compound; system; method; remark; result
a-HfO2 slab with 6.7 surface OH per nm²; "reaction HfCl4 → HfCl3* + Cl* at a full inhibitor layer of pivalic acid (bound by tBuCOOH + OH* → C5H9O2* + H2O; 3.3 per nm²), 1.19 nm² surface unit cell"; ωB97M-V//r²SCAN+rVV10; "not checked against measurements; a product has no bond to the surface, and might desorb; a surface atom is drawn up, over an unknown barrier; one patch of a glass that a learned potential made"; reaction energy to the adsorbed products, relative to the separated reactants -0.12 eV
amorphous MoO3 with 4.1 OH per nm² (a model of molybdenum's native oxide), carrying the product of O-H* + Ru(EtCp)2 → O-Ru(EtCp)* + EtCpH; reaction Ru(EtCp)* + H2 → RuH* + EtCpH, 1.46 nm² surface unit cell; rev-vdW-DF2//r²SCAN+rVV10; "not checked against measurements; one patch of a glass that a learned potential made"; reaction energy to the fully separated products, referenced to the separated reactants 2.03 eV
a-SiO2 slab with 4.1 surface OH per nm²; "reaction [C7H5O2]* + MoO2Cl2 → Cl* + [C7H5O2]MoO2Cl at a full inhibitor layer of benzoic acid (bound by PhCOOH + OH* → C7H5O2* + H2O; 3.4 per nm²), 1.45 nm² surface unit cell"; ωB97M-V//r²SCAN+rVV10; "not checked against measurements; one patch of a glass that a learned potential made; the slab has a lower form"; reaction energy to the fully separated products, referenced to the separated reactants 0.78 eV
clean Cu(111); "reaction SiH3(NSi2H6) → SiH2(NSi2H6)* + H* at a full inhibitor layer of butanethiol (bound by BuSH → C4H9S* + ½ H2; 6.1 per nm²), less one molecule per cell,, 1.48 nm² surface unit cell"; r²SCAN+rVV10; not checked against measurements; reaction energy to the adsorbed products, relative to the separated reactants -0.10 eV
clean TiN(100) surface; "reaction Hf(OtBu)4 → C16H35HfO4* + H* (by C-H scission, with the H going to the surface's N; Hf(OtBu)4 = tetrakis(tert-butoxo)hafnium), 1.78 nm² surface unit cell"; r²SCAN+rVV10; "not checked against measurements; the product is barely a minimum"; reaction energy to the adsorbed products, relative to the separated reactants -2.42 eV
bare W(110); "reaction [C4H9S]* + AlCl3 → Cl* + [C4H9S]AlCl2* at a full inhibitor layer of butanethiol (bound by BuSH → C4H9S* + ½ H2; 6.1 per nm²), 1.48 nm² cell"; rev-vdW-DF2//r²SCAN+rVV10; "not checked against measurements; other bonds change too"; "reaction energy to the adsorbed products, relative to the separated reactants 0.25 eV; reaction energy to the fully separated products, referenced to the separated reactants 2.09 eV"
a-Si3N4 (F: 4.3 nm⁻², NH: 4.3 nm⁻²); reaction Mo(PhEt)2 → Mo(PhEt)* + PhEt (Mo(PhEt)2 = bis(ethylbenzene)molybdenum), 1.16 nm² surface unit cell; rev-vdW-DF2//r²SCAN+rVV10; "not checked against measurements; a structure isn't fully relaxed; its edge-sharing tetrahedra may be unusually reactive; one patch of a glass that a learned potential made; the slab has a lower form"; reaction energy to the fully separated products, referenced to the separated reactants 1.15 eV
bare Ru(0001); "reaction RuO4 → RuO3* + O* at a full inhibitor layer of octylphosphonic acid (bound by OctPO3H2 → PC8H18O3* + ½ H2; 5.7 per nm²), less one molecule per cell,, 1.57 nm² cell"; r²SCAN+rVV10; "not checked against measurements; other bonds change too; the reference layer relaxed to a lower form"; reaction energy to the adsorbed products, relative to the separated reactants -3.34 eV
Mo(110), with half a layer of O in threefold hollows (2×1); "reaction Ru(tmm)(CO)3 → C7H5O3Ru* + H* (by C-H scission, on the surface's metal atoms; Ru(tmm)(CO)3 = tricarbonyl(trimethylenemethane)ruthenium), 1.12 nm² cell"; rev-vdW-DF2//r²SCAN+rVV10; not checked against measurements; reaction energy to the adsorbed products, relative to the separated reactants -0.73 eV
amorphous Ta2O5 (4.7 OH per nm²) that has undergone O-H* + MoOCl4 → O-MoOCl3* + HCl; reaction MoOCl3* + H2 → MoHOCl2* + HCl, 1.27 nm² surface unit cell; r²SCAN+rVV10; "not checked against measurements; one patch of a glass that a learned potential made; the precursor's own reaction is doubtful; the slab has a lower form"; "reaction energy to the adsorbed products, relative to the separated reactants 0.57 eV; reaction energy to the fully separated products, referenced to the separated reactants 1.00 eV; energy required to desorb the gaseous product 0.43 eV"
Cl-passivated Si(100)-2×1 with each dimer atom bonded to one Cl; reaction Cl* + Si3H8 → SiH3* + SiH2(SiH3)Cl, 1.18 nm² surface unit cell; optB88-vdW//r²SCAN+rVV10; "not checked against measurements; other bonds change too"; "reaction energy to the adsorbed products, relative to the separated reactants -0.67 eV; reaction energy to the fully separated products, referenced to the separated reactants -0.25 eV; energy required to desorb the gaseous product 0.42 eV"
clean TiSi2(001) with the C54 structure; "reaction C2H5O* → C2H4O + H* at a full inhibitor layer of ethanol (bound by EtOH → C2H5O* + H*; 5.1 per nm²), 1.57 nm² surface unit cell"; RPBE//r²SCAN+rVV10; "r2SCAN+rVV10 missed its lab check on layers' densities and losses; the slab has a lower form"; "reaction energy excluding product desorption 1.98 eV; ΔE_rxn (separated products) 1.44 eV; energy required to desorb the gaseous product -0.54 eV"
La2O3(0001) (hexagonal, hydroxylated, 10.0 OH/nm²); reaction O-H* + RuO4 → O-RuO3(OH)*, 1.20 nm² surface unit cell; r²SCAN+rVV10; "not checked against measurements; the slab has a lower form; the surface has many forms, and lower ones may exist"; reaction energy from the separated reactants to the adsorbed products, with the surface annealed -0.72 eV
clean Ir(111); "reaction Ru(tmm)(CO)3 → C7H5O3Ru* + H* (by C-H scission; Ru(tmm)(CO)3 = tricarbonyl(trimethylenemethane)ruthenium) at a full inhibitor layer of (dimethylamino)trimethylsilane (bound by SiMe3(NMe2) → SiC5H14N* + ½ H2; 1.9 per nm²), 1.59 nm² surface unit cell"; rev-vdW-DF2//r²SCAN+rVV10; "not checked against measurements; the inhibitors move aside, over an unknown barrier"; reaction energy to the adsorbed products, relative to the separated reactants -0.54 eV
dimerized (100) face of Si0.5Ge0.5 (2×1 reconstruction, every dimer atom singly H-terminated); reaction GeCl4 → GeCl3* + Cl* (opening one of the surface's Si-Ge bonds), 1.22 nm² surface unit cell; rev-vdW-DF2//r²SCAN+rVV10; "not checked against measurements; one random arrangement of the alloy; other bonds change too"; reaction energy to the adsorbed products, relative to the separated reactants 0.17 eV
amorphous WO3 with 4.1 OH per nm² (a model of tungsten's native oxide), carrying the product of O-H* + Ru(cymene)(chd) → O-Ru(chd)(cymene·H)*; reaction Ru(chd)(cymene·H)* + H2 → RuH(chd)* + cymene·H2 (with further changes of bonds), 1.46 nm² surface unit cell; r²SCAN+rVV10; "not checked against measurements; one patch of a glass that a learned potential made; other bonds change too"; "reaction energy to the adsorbed products, relative to the separated reactants -0.38 eV; reaction energy to the fully separated products, referenced to the separated reactants 1.24 eV; energy required to desorb the gaseous product 1.63 eV"